Q: What does r2SCAN give for Hg3STe2 (space group C2, No. 5)?
A: The directionally averaged hole effective mass (harmonic mean) is 0.713 mₑ.

Q: What does PBEsol give for In5Al2As5P2 (space group R3m) (remark: doubtful: the gap is so narrow that the bands may be inverted)?
A: The directionally averaged hole effective mass (harmonic mean) is 0.067 mₑ.

Q: What does LMBJ give for BaAl2S4 (barium aluminum sulfide) (space group I422, No. 97) (remark: doubtful)?
A: The directionally averaged hole effective mass (harmonic mean) is 2.250 mₑ.

Q: What does LDA give for Al2GeSe (space group I-42d, No. 122)?
A: The directionally averaged hole effective mass (harmonic mean) is 0.517 mₑ, the VRH shear modulus G is 34.17 GPa, the VRH-averaged elastic modulus E is 86.81 GPa, the elastic tensor component C11 is 91.81 GPa and the elastic tensor component C12 is 50.01 GPa.

Q: What does TASK give for GeSi11 (space group P-4m2, No. 115)?
A: The directionally averaged hole effective mass (harmonic mean) is 0.202 mₑ.

Task: estimate the SCAN result for InAl3Sb4 (space group P-4m2, No. 115).
Answer: directionally averaged hole effective mass (harmonic mean) 0.155 mₑ

Q: What does r2SCAN give for Rb4HgP2 (space group R-3m)?
A: The directionally averaged hole effective mass (harmonic mean) is 2.051 mₑ.

Task: estimate the PBEsol result for Sc2InAlN4 (space group P3m1, No. 156).
Answer: directionally averaged hole effective mass (harmonic mean) 0.624 mₑ, VRH shear modulus G 52.86 GPa, VRH-averaged elastic modulus E 142.2 GPa, elastic tensor component C11 237.5 GPa and elastic tensor component C12 121.1 GPa

Q: What does r2SCAN give for Na2SiTeO6 (space group R3, No. 146) (remark: doubtful)?
A: The directionally averaged hole effective mass (harmonic mean) is 5.531 mₑ.

Task: estimate the TASK result for PbB2S4 (space group I422).
Answer: directionally averaged hole effective mass (harmonic mean) 0.597 mₑ

Task: estimate the r2SCAN+D3(BJ) result for MgSnS3 (space group R-3).
Answer: directionally averaged hole effective mass (harmonic mean) 0.814 mₑ

Q: What does AM05 give for SrV2O6 (strontium metavanadate) (space group C2/m, No. 12) (remark: doubtful)?
A: The directionally averaged hole effective mass (harmonic mean) is 4.375 mₑ.

Q: What does HLE16 give for Ag2MnSiS3Se (space group Cm, No. 8)?
A: The directionally averaged hole effective mass (harmonic mean) is 1.411 mₑ and the max. atomic spin moment m_s is 4.568 μ_B.

Q: What does r2SCAN-L give for MgCd2HgSeTe3 (space group Cm, No. 8)?
A: The directionally averaged hole effective mass (harmonic mean) is 0.273 mₑ and the ΔH_mix relative to MgCd3SeTe3 (Cm) and MgHg3SeTe3 (Cm) is -0.224 meV/atom.

Q: What does rVV10 give for TeAsCl (space group P3m1, No. 156)?
A: The directionally averaged hole effective mass (harmonic mean) is 0.642 mₑ, the VRH shear modulus G is 19.42 GPa, the VRH-averaged elastic modulus E is 49.15 GPa, the elastic tensor component C11 is 77.00 GPa and the elastic tensor component C12 is 20.66 GPa.

Task: estimate the PBEsol+U result for Pb2TiSiO6 (space group P4/mmm, No. 123).
Answer: directionally averaged hole effective mass (harmonic mean) 0.387 mₑ

Q: What does r2SCAN give for Ba3SrSn2Te6 (space group Cm, No. 8) (remark: doubtful)?
A: The directionally averaged hole effective mass (harmonic mean) is 0.547 mₑ.

Task: estimate the optB88-vdW result for SnPb4SeTe4 (space group C2/m, No. 12) (remark: doubtful).
Answer: directionally averaged hole effective mass (harmonic mean) 0.122 mₑ

Task: estimate the rev-vdW-DF2 result for SiAsN (space group P2_13, No. 198).
Answer: directionally averaged hole effective mass (harmonic mean) 0.361 mₑ

Q: What does r2SCAN give for MgHgZnTe3 (space group Pmm2, No. 25)?
A: The directionally averaged hole effective mass (harmonic mean) is 0.268 mₑ.

Q: What does r2SCAN give for Sr2ZrSnO6 (space group C2/m, No. 12) (remark: doubtful)?
A: The directionally averaged hole effective mass (harmonic mean) is 2.080 mₑ.

Task: estimate the r2SCAN result for Pb2CdS3 (space group P-3m1).
Answer: directionally averaged hole effective mass (harmonic mean) 0.454 mₑ

Task: estimate the HSE06 result for Ca2MgCrO6 (space group I4/m, No. 87) (remark: doubtful).
Answer: directionally averaged hole effective mass (harmonic mean) 1.998 mₑ

Task: estimate the PBEsol result for NaLi5H4At2 (space group C222, No. 21).
Answer: directionally averaged hole effective mass (harmonic mean) 0.721 mₑ, VRH shear modulus G 15.37 GPa, VRH-averaged elastic modulus E 38.58 GPa, Γ-point frequency of the computational cell's topmost phonon branch 863.0 cm⁻¹, ΔH_mix relative to Na3H2At (I4/mmm) and Li3H2At (I4/mmm) 6.129 meV/atom and Poisson's ratio (Voigt–Reuss–Hill average) 0.255